1. alpha-quartz silicon dioxide: N12-SX calculated band-gap energy 8.09 eV [measured: band gap 8.9 eV (α-quartz)]
2. cubic mercuric telluride (F-43m), (001) plane strained biaxially by +2.4%: DFT (PBEsol) (remark: doubtful: two programs disagree under PBEsol) mean κ_lat (T = 300 K) 2.494 W m-1 K-1, lattice thermal conductivity perpendicular to the c axis at 300 K 2.552 W m-1 K-1, c-axis κ_lat at 300 K 2.379 W m-1 K-1, lattice thermal conductivity (κxx + κyy + κzz)/3 at 300 K with one isotope per element 2.506 W m-1 K-1 [measured: HgTe (F-43m): thermal conductivity 2 W/(m K) (298 K, undoped)]